DFT results

According to rev-vdW-DF2, SiH2(NEt2)2 adsorbed on bare Mo(110) (coverage 0.65 per nm², reacted: split into SiC8H21N2 (on Mo) and H (on Mo), 1 C-H bond opened) (remark: the same calculation in r2SCAN+rVV10 missed its lab check; other products may be lower) has a reaction energy for chemisorption from the gas, with reaction at the surface (negative = exothermic) of -3.59 eV.
According to r2SCAN+rVV10, HI on clean NiSi(010) (Pnma setting, b the shortest axis) (coverage 0.89 per nm², reacted: split into I (on Si) and H (on Si), 1 I-H bond opened) (remark: not checked against measurements; the thin slab distorts; other products may be lower) has a reaction energy for chemisorption from the gas, with reaction at the surface (negative = exothermic) of -2.33 eV.
At the r2SCAN+rVV10 level, SiMeCl3 adsorbed on bare α-Al2O3(0001) (coverage 0.73 per nm², reacted: split into SiCH3Cl2 (on Al and O) and Cl (on Al), 1 Si-Cl bond opened) (remark: not checked against measurements; other products may be lower) shows a reaction energy for chemisorption from the gas, with reaction at the surface (negative = exothermic) of -2.46 eV.
According to vdW-DF2, H2Se adsorbed on bare NiAl(110) (coverage 1.08 per nm², reacted: split into Se (on Al and Ni) and 2 × H (on Ni), 2 Se-H bonds opened) (remark: the same calculation in r2SCAN+rVV10 missed its lab check; other products may be lower) has a reaction energy for chemisorption from the gas, with reaction at the surface (negative = exothermic) of -1.77 eV.
According to r2SCAN+rVV10, EtSH adsorbed on bare amorphous InGaZnO4 (coverage 0.86 per nm², reacted: split into C2H5S (on Zn) and H (on O), 1 S-H bond opened) (remark: not checked against measurements; one small patch, and a learned potential made the glass; other products may be lower) has a reaction energy for chemisorption from the gas, with reaction at the surface (negative = exothermic) of -2.30 eV.
According to HSE06-D3//r2SCAN+rVV10, (benzene)(1,3-cyclohexadiene)ruthenium adsorbed on Si0.5Ge0.5(100)-(2×1), with one H on each dimer atom (coverage 0.82 per nm², reacted: RuC12H15 (with H from the surface, on Si), 3 Ru-C bonds opened) (remark: not checked against measurements; one random arrangement of the alloy; other products may be lower) has a reaction energy for chemisorption from the gas, with reaction at the surface (negative = exothermic) of -0.71 eV.
At the r2SCAN+rVV10 level, SiMe2Cl2 adsorbed on hydroxylated monoclinic ZrO2(-111), with 4.5 bridging OH per nm² (coverage 0.75 per nm², reacted: split into SiC2H6Cl (on O) and Cl (on Zr), 1 Si-Cl bond opened) (remark: not checked against measurements; other products may be lower) shows a reaction energy for chemisorption from the gas, with reaction at the surface (negative = exothermic) of -2.07 eV.
According to RPBE-D3//r2SCAN+rVV10, atomic Cl adsorbed on α-cristobalite SiO2(101) with 2.4 OSiMe3 and 2.4 OH per nm² (coverage 0.61 per nm², reacted: on 1 Si, CH3 came loose from the slab, and in the surface 1 Si-C bond opened) (remark: not checked against measurements; one of several forms of this termination; other products may be lower) has a reaction energy for chemisorption from the gas, with reaction at the surface (negative = exothermic) of -1.28 eV.
At the rev-vdW-DF2 level, Rh(111) with adsorbed GeCl4 and no other surface species or termination layer (coverage 1.01 per nm², reacted: split into Ge (on Rh) and 4 × Cl (on Rh), 4 Ge-Cl bonds opened) (remark: the same calculation in r2SCAN+rVV10 missed its lab check) shows a reaction energy for chemisorption from the gas, with reaction at the surface (negative = exothermic) of -4.90 eV.
According to r2SCAN+rVV10, SiHCl3 on p(2×1)-O/W(110), 0.5 ML O in threefold hollows (coverage 0.88 per nm², reacted: split into SiHCl2 (on O) and Cl (on W), 1 Si-Cl bond opened) (remark: not checked against measurements; other products may be lower) has a reaction energy for chemisorption from the gas, with reaction at the surface (negative = exothermic) of -1.66 eV.
According to ωB97M-V//r2SCAN+rVV10, HCl adsorbate on a hydroxylated In2O3(111) surface (bixbyite structure) with a bridging OH coverage of 3.4 per nm² (coverage 0.56 per nm², reacted: split into Cl (on In) and H (on O), 1 Cl-H bond opened) (remark: not checked against measurements; other products may be lower) has a reaction energy for chemisorption from the gas, with reaction at the surface (negative = exothermic) of -1.97 eV.
According to r2SCAN+rVV10, Hf(NEt2)4 adsorbed on TiN(111), with a full layer of O in the places of the next N, and H on one O in three (coverage 0.62 per nm², reacted: HfC16H42N4 (with H2 from the surface, on O)) (remark: not checked against measurements; an idealized termination; other products may be lower) has a reaction energy for chemisorption from the gas, with reaction at the surface (negative = exothermic) of -2.74 eV.
According to r2SCAN+rVV10, XeF2 on unpassivated RuAl(110) (coverage 1.00 per nm², reacted: split into Xe (on Ru), F (on Al) and F (on Al and Ru), 2 Xe-F bonds opened) (remark: this method missed its lab check) has a reaction energy for chemisorption from the gas, with reaction at the surface (negative = exothermic) of -6.48 eV.
According to HSE06-D3//r2SCAN+rVV10, SiMe3Cl adsorbed on bare β-Si3N4(0001) (coverage 0.67 per nm², reacted: split into SiC3H8 (on N and Si), H (on N) and Cl (on Si), 1 Si-Cl and 1 C-H bonds opened) (remark: not checked against measurements; the surface is metastable, as it has a lower form; other products may be lower) has a reaction energy for chemisorption from the gas, with reaction at the surface (negative = exothermic) of -5.04 eV.
According to HSE06-D3//r2SCAN+rVV10, N2O on 4H-SiC(0001) terminated by one H atom per surface Si atom (coverage 1.02 per nm², reacted: split into N2 (unbound) and OH (with H from the surface, on Si), 1 N-O bond opened) (remark: not checked against measurements; other products may be lower) has a reaction energy for chemisorption from the gas, with reaction at the surface (negative = exothermic) of -4.10 eV.
At the ωB97M-V//r2SCAN+rVV10 level, hexafluoroacetylacetone (enol) adsorbed on Si(100)-(2×1), with one OH and one H on each dimer, and every OH on the same side of the row (coverage 0.85 per nm², reacted: 1 of its O on 1 Si, 1 of its C on 1 Si, inserted into a surface bond, and in the adsorbate 1 O-H bond opened and 1 O-H bond formed, and in the surface 1 Si-Si bond opened) (remark: not checked against measurements; other products may be lower) shows a reaction energy for chemisorption from the gas, with reaction at the surface (negative = exothermic) of -1.86 eV.
According to r2SCAN+rVV10, the HF/anatase TiO2(001) adsorption system with a bare substrate (coverage 0.78 per nm², reacted: split into F (on Ti) and H (on O), 1 F-H bond opened) (remark: not checked against measurements; the real surface's reconstruction is left out) has a reaction energy for chemisorption from the gas, with reaction at the surface (negative = exothermic) of -2.65 eV.
At the rev-vdW-DF2//r2SCAN+rVV10 level, WCl5 adsorbed on hydroxylated monoclinic HfO2(-111), with 2.3 terminal OH and 2.3 bridging OH per nm² (coverage 0.76 per nm², reacted: split into WCl4 (on Hf and O) and Cl (on Hf), 1 W-Cl bond opened) (remark: not checked against measurements; other products may be lower) shows a reaction energy for chemisorption from the gas, with reaction at the surface (negative = exothermic) of -3.00 eV.
According to vdW-DF2, HCl on unpassivated IrO2(110) (coverage 0.83 per nm², reacted: split into Cl (on Ir) and H (on O), 1 Cl-H bond opened) (remark: the same calculation in r2SCAN+rVV10 missed its lab check; the thin slab distorts; other products may be lower) has a reaction energy for chemisorption from the gas, with reaction at the surface (negative = exothermic) of -2.40 eV.
At the rev-vdW-DF2//r2SCAN+rVV10 level, InMe3 adsorbed on hydroxylated wurtzite ZnO(0001), with 5.6 bridging OH per nm² (coverage 0.92 per nm², reacted: split into InC2H6 (on O) and CH3 (on Zn), 1 In-C bond opened) (remark: not checked against measurements; the slab has an unscreened polarization field; other products may be lower) shows a reaction energy for chemisorption from the gas, with reaction at the surface (negative = exothermic) of -1.96 eV.
At the r2SCAN+rVV10 level, CF2 adsorbed on AlN(0001), with NH2 on three in four of the top Al atoms and NH3 on the rest (coverage 1.00 per nm², reacted: CHF2 (with H from the surface, on N)) (remark: not checked against measurements; the slab has an unscreened polarization field; other products may be lower) shows a reaction energy for chemisorption from the gas, with reaction at the surface (negative = exothermic) of -2.91 eV.
According to ωB97M-V//r2SCAN+rVV10, Cl2 adsorbed on a freestanding MoS2 monolayer with one S vacancy per 16 top-layer S sites (coverage 0.72 per nm², reacted: split into Cl (unbound) and Cl (on Mo), 1 Cl-Cl bond opened) (remark: not checked against measurements; other products may be lower) has a reaction energy for chemisorption from the gas, with reaction at the surface (negative = exothermic) of -2.32 eV.
At the r2SCAN+rVV10 level, TiCl4 on Ru(0001) bearing a (2×2) quarter layer of O at hcp sites (coverage 0.99 per nm², reacted: split into TiCl3 (on O and Ru) and Cl (on Ru), 1 Ti-Cl bond opened) (remark: not checked against measurements; other products may be lower) shows a reaction energy for chemisorption from the gas, with reaction at the surface (negative = exothermic) of -3.48 eV.
According to rev-vdW-DF2//r2SCAN+rVV10, the SF6 + clean bixbyite Y2O3(111) system (coverage 0.52 per nm², reacted: split into SF4 (on Y) and 2 × F (on Y), 2 S-F bonds opened) (remark: not checked against measurements; other products may be lower) has a reaction energy for chemisorption from the gas, with reaction at the surface (negative = exothermic) of -2.01 eV.
At the rev-vdW-DF2 level, Ni(111) with adsorbed TiCl4 and no other surface species or termination layer (coverage 1.20 per nm², reacted: split into TiCl3 (on Ni) and Cl (on Ni), 1 Ti-Cl bond opened) (remark: the same calculation in r2SCAN+rVV10 missed its lab check; other products may be lower) shows a reaction energy for chemisorption from the gas, with reaction at the surface (negative = exothermic) of -2.14 eV.
At the r2SCAN+rVV10 level, AlMe2Cl adsorbed on GaN(0001), with three Cl for every four top Ga atoms (coverage 0.95 per nm², reacted: split into AlCH3Cl2 (with Cl from the surface, unbound) and CH3 (on Ga), 1 Al-C bond opened) (remark: not checked against measurements; the slab has an unscreened polarization field; counts from the monomer, though the vapour can be largely dimers; other products may be lower) shows a reaction energy for chemisorption from the gas, with reaction at the surface (negative = exothermic) of -0.90 eV.
At the vdW-DF2 level, clean Si-Co-Si trilayer-terminated CoSi2(111) with adsorbed HfCl4 (coverage 0.91 per nm², reacted: split into HfCl3 (on Co and Si) and Cl (on Co and Si), 1 Hf-Cl bond opened) (remark: not checked against measurements; other products may be lower) shows a reaction energy for chemisorption from the gas, with reaction at the surface (negative = exothermic) of -0.49 eV.
At the r2SCAN+rVV10 level, Cu(111) with adsorbed GeI4 and no other surface species or termination layer (coverage 1.14 per nm², reacted: split into GeI (on Cu) and 3 × I (on Cu), 3 Ge-I bonds opened) (remark: this method missed its lab check) shows a reaction energy for chemisorption from the gas, with reaction at the surface (negative = exothermic) of -5.39 eV.
At the r2SCAN+rVV10 level, SiH(NMe2)3 adsorbed on bare Pt(111) (coverage 0.94 per nm², reacted: split into SiC6H18N3 (on Pt) and H (on Pt), 1 Si-H bond opened) (remark: this method missed its lab check; other products may be lower) shows a reaction energy for chemisorption from the gas, with reaction at the surface (negative = exothermic) of -3.58 eV.
According to r2SCAN+rVV10, Ru(EtCp)2 adsorbed on bare Ti(0001) (coverage 0.84 per nm², reacted: split into RuC14H16 (on Ti) and 2 × H (on Ti), 1 Ru-C and 2 C-H bonds opened) (remark: this method missed its lab check; the slab's magnetism is unchecked; the slab's magnetism is probably much exaggerated; other products may be lower) has a reaction energy for chemisorption from the gas, with reaction at the surface (negative = exothermic) of -6.14 eV.